First-principles data

Crystal; Symmetry; System; Functional; Remark; CBM effective mass [m_0]
trigonal Mg2Cd4Se3Te3; P3m1, trigonal; -2.4% strain along [11-20], no Poisson relaxation; DFT (r2SCAN); doubtful: the differences between the cells may be largely numerical noise or rounding; 0.15
Cu2InScO4; P-3m1; -; DFT-PBE; -; 0.48
orthorhombic CdSeO4 (cadmium selenate); Cmcm, orthorhombic; +0.75% [100] uniaxial strain; DFT-PBE; -; 0.35
rhombohedral PbNb2O6 (lead metaniobate); R3, rhombohedral; biaxially strained by +1.5% in the (0001) plane; DFT-PBEsol; doubtful; 3.82
PbSi2C3; Imm2; -; mBJ; -; 0.35
Mg2GeO4; P-3m1; +0.5% biaxial strain in the (0001) plane; DFT-PBE; -; 0.37
trigonal Mg3CdZn2Se6; P3m1, trigonal; -; DFT-PBEsol; -; 0.12
CaHgSnSe3; P-6; -; DFT-PBE; doubtful; 1.18
Cs2SnBr3I3; R3m; -1% biaxial strain in the (11-20) plane; DFT-PBEsol; -; 0.20
monoclinic ordered AlP0.8As0.2; Cm, monoclinic; -; SCAN; doubtful; 0.32
Sc2InAlN4; Cm; at 2.5 GPa; RPBE; -; 0.53
orthorhombic MgSnO2; Imma, orthorhombic; -3.6% [010] uniaxial strain; PBE+D3(BJ); -; 0.32
monoclinic CsH2SbO4; P21, monoclinic; biaxially strained by -0.75% in the (001) plane; PBE+D3; -; 0.63
tetragonal ordered KTa0.5Nb0.5O3; P4/mmm, tetragonal; -; rSCAN; doubtful; 0.43
trigonal SnSi5C6; P3m1, trigonal; -; DFT-PBEsol; -; 0.45
rhombohedral Rb2SeCl3I3; R3m, rhombohedral; -; DFT-PBEsol; -; 0.41